First-principles data

monoclinic Bi₃GaTe₆ (P2₁/c, #14) by r2SCAN meta-GGA -> crystal density 6.69 g/cm^3, ΔE vs. competing phases 6 meV atom⁻¹, cohesion energy 2.63 eV per atom
trigonal Nb₂W₃Mo₄ (P-3m1, #164) by r2SCAN meta-GGA -> crystal density 12.80 g/cm^3, ΔE vs. competing phases -1 meV atom⁻¹, cohesion energy 6.68 eV per atom, total density of states (TDOS) at E_F 0.43 per eV per atom
monoclinic CrNiSi₂ (P2₁, #4) by r2SCAN meta-GGA -> crystal density 6.05 g/cm^3, total density of states (TDOS) at E_F 0.30 per eV per atom
cubic ScNiCuGa (F-43m, #216) by r2SCAN meta-GGA -> crystal density 7.06 g/cm^3, ΔE vs. competing phases 50 meV atom⁻¹, cohesion energy 4.31 eV per atom, total density of states (TDOS) at E_F 0.53 per eV per atom
cubic PbI₂ (Fm-3m, #225) by r2SCAN meta-GGA -> crystal density 6.14 g/cm^3, ΔE vs. competing phases 124 meV atom⁻¹, cohesion energy 2.42 eV per atom; vs measured: PbI2 (P-3m1): cohesive energy 2.02 eV per atom (heats of formation); PbI2 (hexagonal (brucite type), P-3m1): density 6.16 g/cm³
ScSbSe2 (P21/m) by r2SCAN+rVV10 -> crystal density 4.90 g/cm^3, ΔE vs. competing phases 47 meV atom⁻¹, cohesion energy 4.35 eV per atom
monoclinic Cu₄OI₂ (C2, #5) by r2SCAN+rVV10 -> crystal density 6.04 g/cm^3, ΔE vs. competing phases 42 meV atom⁻¹, cohesion energy 3.48 eV per atom
orthorhombic Ir₄Si₃ (Pnma, #62) by r2SCAN meta-GGA -> crystal density 14.50 g/cm^3, ΔE vs. competing phases 162 meV atom⁻¹, cohesion energy 6.60 eV per atom, total density of states (TDOS) at E_F 0.20 per eV per atom
monoclinic Y₃Sc(OH)₁₂ (Pm, #6) by r2SCAN+rVV10 -> crystal density 3.73 g/cm^3, ΔE vs. competing phases 28 meV atom⁻¹, cohesion energy 4.95 eV per atom
Cs3OsO4 (I4/mmm) by r2SCAN meta-GGA -> crystal density 5.85 g/cm^3, ΔE vs. competing phases -12 meV atom⁻¹, cohesion energy 4.17 eV per atom
trigonal ordered Ti₃Cr₃Ge₁.₅Si₀.₅Sb (P31m, #157) by r2SCAN meta-GGA -> crystal density 6.32 g/cm^3, ΔE vs. competing phases 55 meV atom⁻¹, cohesion energy 4.32 eV per atom, total density of states (TDOS) at E_F 0.33 per eV per atom
monoclinic Nb₅Co₄Ge (C2/m, #12) by r2SCAN meta-GGA -> crystal density 8.88 g/cm^3, ΔE vs. competing phases 75 meV atom⁻¹, cohesion energy 5.66 eV per atom, total density of states (TDOS) at E_F 0.80 per eV per atom
monoclinic Li₃Te₂ (C2, #5) by r2SCAN meta-GGA -> crystal density 3.71 g/cm^3, cohesion energy 2.89 eV per atom
Be2Al3BO8 (P21/m) by r2SCAN meta-GGA -> crystal density 3.66 g/cm^3, ΔE vs. competing phases 62 meV atom⁻¹, cohesion energy 6.40 eV per atom
Ir2Zn3Sn5 (C2/c), no spin by r2SCAN meta-GGA -> crystal density 9.30 g/cm^3, cohesion energy 3.71 eV per atom, total density of states (TDOS) at E_F 0.267 per eV per atom
triclinic Cu₂FeF₆ (P-1, #2) by r2SCAN+U -> crystal density 4.70 g/cm^3, ΔE vs. competing phases 17 meV atom⁻¹